Simulation summary

r2SCAN+rVV10 predicts that the reaction Se-Se + HCl → Se-Cl + H-Se of one molecule with one Se-Se bond in GeSe₂ in non-crystalline form (at one 2.35 Å bond picked as typical, with the attacked Se bonded to 1 Se and 1 Ge, and the leaving Se to 1 Se and 1 Ge at an angle of 96° to the bond, in the product) (remark: a learned potential made the glass; the attacked bond doesn't fully break) has a q_Bader(attacked Se) of 0.00 e, an AIM charge on the departing selenium atom of -0.08 e, a q_Bader(Cl of the molecule) of -0.46 e and an atoms-in-molecules (AIM) net charge of the transferred hydrogen of -0.03 e.